DFT (r2SCAN) gives a (0001)-oriented Co3Sn2S2 surface (space group R-3m, no. 166) (half a layer of Sn termination above S) a work function φ of 4.93 eV.
DFT (r2SCAN) predicts that a (0001)-oriented ScFe6Ge6 surface (space group P6/mmm, no. 191) (2 Ge termination above Ge) has a work function φ of 5.04 eV.
r2SCAN+rVV10 gives a (100)-oriented TaSe3 surface (space group P21/m, no. 11) (half a layer of Se termination above half a layer of Se and Ta) a work function φ of 5.60 eV.
DFT (r2SCAN) gives the (100) surface of Ru6AlSi5 (space group Immm) (ending in Ru6AlSi5 over Ru6AlSi5) a work function φ of 4.87 eV.
DFT (r2SCAN) gives a (110)-oriented Sc2Si9B36C surface (space group Cm, no. 8) (SiB2 termination above 2 B) a work function φ of 5.00 eV.
DFT (r2SCAN) gives a (11-20)-oriented Li(O2)4 surface (space group R-3m, no. 166) (4 O termination above LiO4) a work function φ of 4.94 eV.
DFT (r2SCAN) gives a (10-11)-oriented Zr2PbC surface (space group P63/mmc, no. 194) (Zr termination above C) a work function φ of 3.26 eV.
DFT (r2SCAN) gives the (110) surface of YRh3C (space group Pm-3m) (ending in YRhC over 2 Rh) a work function φ of 3.42 eV.
DFT (r2SCAN) predicts that a (011)-oriented Ca2MgPt2 surface (space group Immm, no. 71) (half a layer of Mg termination above Pt) has a work function φ of 3.34 eV.
DFT (r2SCAN) predicts that the (001) surface of Fe2Ni (space group Cmcm) (ending in Fe2Ni over Fe2Ni) has a work function φ of 4.55 eV.
DFT (r2SCAN) gives a (101)-oriented YNiB4 surface (space group I4/mmm, no. 139) (half a layer of B termination above 4 B) a work function φ of 5.40 eV.
DFT (r2SCAN) predicts that a (100)-oriented Y2FeGaC surface (space group P4/mmm, no. 123) (YGa termination above YFeC) has a work function φ of 3.73 eV.
DFT (r2SCAN) gives a (001)-oriented Sc3CuO surface (space group Cmcm, no. 63) (ScCu termination above Sc) a work function φ of 3.50 eV.
DFT (r2SCAN) predicts that a (10-11)-oriented GdFe4B surface (space group P6/mmm, no. 191) (half a layer of Gd termination above Fe) has a work function φ of 3.53 eV.
DFT (r2SCAN) predicts that a (111)-oriented Fe3PdN surface (space group Pm-3m, no. 221) (N termination above Fe3Pd) has a work function φ of 5.68 eV.
DFT (r2SCAN) gives a (001)-oriented LaPt2ZnSi surface (space group P4/nmm, no. 129) (Pt termination above La) a work function φ of 4.04 eV.
DFT (r2SCAN) predicts that a (100)-oriented ordered LaPd2In0.5Ga1.5 surface (space group P-4m2, no. 115) (LaPd2InGa termination above LaPd2Ga2) has a work function φ of 3.96 eV.
DFT (r2SCAN) gives a (0001)-oriented C14 TaCo2 surface (3 Co termination above Ta) a work function φ of 4.88 eV.
DFT (r2SCAN) predicts that a (001)-oriented Tm3Ir surface (space group Pnma, no. 62) (2 Tm termination above Tm) has a work function φ of 2.79 eV.
DFT (r2SCAN) predicts that the (100) surface of SrPd2Al9 (space group I41/amd) (ending in 2 Al over 2 Al and Pd) has a work function φ of 4.39 eV.
DFT (r2SCAN) gives a (010)-oriented La2Al3Ge4 surface (space group Cmce, no. 64) (La termination above Ge) a work function φ of 2.05 eV.
DFT (r2SCAN) gives a (0001)-oriented Al5O8 surface (space group P63mc, no. 186) (Al termination above 4 O) a work function φ of 6.24 eV.
DFT (r2SCAN) predicts that the (101) surface of Nb2RuPdSn2 (space group I-42d) (ending in half a plane of NbSn over Pd) has a work function φ of 4.25 eV.
DFT (r2SCAN) gives a (111)-oriented Ta3Ni2Si surface (space group Fd-3m, no. 227) (half a layer of Ta termination above Si) a work function φ of 4.34 eV.